{"formula": "monoclinic HfO2", "sg": "P21/c", "case": "Ir on Hf's site, net spin 1 μB at charge 0 and 0 μB at charge -1", "xc": "HISS", "remark": "such values missed their lab check", "vertical emission energy if radiative (electron capture at charge 0) [eV]": 2.55, "vertical photoionization energy (electron release from charge -1) [eV]": 4.38}